Calculated properties

With r²SCAN+rVV10, we obtain for an O atom (in C4H13HfN2O; bonded to H and Hf; accepting an H bond from O) of the adsorbed product of the step O-Hf(C5H5)(NMe2)2* + H2O → O-Hf(NMe2)2(OH)* + CpH (earlier: HfCp(NMe2)3 binds at O-H and loses NMe2 as HNMe2) on α-cristobalite SiO2(101) with 4.9 Q³ silanols/nm² (adsorbed at an areal density of 0.61/nm²) (remark: the product may have lower forms) a d(O–H) of 0.96 Å, a d(O–Hf) of 2.05 Å, a H-bond distance as acceptor, measured to the H on the donor O of 1.85 Å and a height above the topmost non-hydrogen atom of the adsorbate-free surface of 1.5 Å.